DFT results

α-SnO in P4/nmm, F on O's site next to N on O's site, charge 0, C2 symmetry, local vibrational mode: the only one by HSE06 at r2SCAN's lattice (remark: its lab check passed, but had no case like this) → vibrational wavenumber in the harmonic approximation using a cell with 72 sites and a single k point 576 cm⁻¹
Al3O3N glass, reaction Al-O + HBr → Al-Br + H-O of one molecule with one Al-O bond, at one 1.84 Å bond picked as typical, with the attacked Al bonded to 4 O and 1 N, and the leaving O to 3 Al at angles of 95° and 122° to the bond, at the transition state by r2SCAN+rVV10 (remark: a learned potential made the glass; other bonds change too; the attacked bond doesn't fully break) → QTAIM charge of the attacked Al center 2.49 e, Bader charge q(O) of the leaving atom -1.58 e, Bader charge on the Br atom of the molecule -0.48 e, q_Bader(transferred H) 0.34 e
first intermediate in the aqueous cleavage of the Si-N bond of Si(CH3)(OH)2-NHSiH3 (a cluster model of SiCN) by F⁻ with NH4⁺, 3 further explicit waters, etchant at 1 mol/L, its parts already together, associative path; at this point: adduct by B3LYP-D4/C-PCM → Si–N distance to the leaving group 1.741 angstrom, interatomic distance between Si and F in the new bond 1.872 angstrom, angle of the new bond relative to the bond to the leaving group 86 degrees
the reactant complex of the gas-phase abstraction IrH(PF3)4 + NH2 → Ir(PF3)4 + NH3, doublet by ωB97X-D3(BJ) → Ir–H distance (bond broken in the reaction) 1.62 angstrom, Mayer bond order of the Ir–H bond broken in the reaction 0.72, r(N–H) for the bond made in the reaction 3.29 angstrom, MBO of the N–H bond that forms in the reaction 0.00
monoclinic ZrO2 in P21/c, no. 14, F_O–Ge_Zr pair, charge 0, spin 1/2, on the O site with 3 Zr at a mean 2.09 Å, about C1 symmetry, nucleus: Zr with 7 O at 2.06 to 2.28 Å, 3.74 Å from the atom with the most spin by DD-PBE0 on HSE06 geometries (remark: this charge is never the stable one; the isotropic part is numerically unsure by about 3 MHz; the isotropic part lacks core polarization) → isotropic hyperfine parameter a for zirconium-91 -3.99 MHz
an O vacancy near the interface of amorphous Al2O3 on monolayer MoS2, 3.8 Å into the amorphous Al2O3 from interface 2, at a site bonded to 3 Al by HISS (remark: one site in one model; one charge is only metastable; a nearby site is lower; a lower state of another sort isn't counted; not converged with the cell's size; a lower structure may be missing; the same calculation in HSE06 missed its lab check) → ε(+2/+1) − E_VBM (monolayer MoS2) 2.30 eV
NiAl in Pm-3m, free-standing 2.33 nm diameter [100] nanowire, 104 atoms per repeat, as Al52Ni52 by PBEsol on rescaled r2SCAN geometries → g(EF), electronic density of states per atom at the Fermi level 0.468 states/(eV atom)
V2N in P-31m, no. 162, Ta_i diffusion by r2SCAN → Bader charge on Ta at the saddle point 0.58 e, Ta magnetic moment at the saddle point 0 μ_B, saddle-point relaxation volume 19.6 Å3, closest Ta-N contact in the saddle-point configuration 2.06 angstrom, closest Ta-V contact in the saddle-point configuration 2.67 angstrom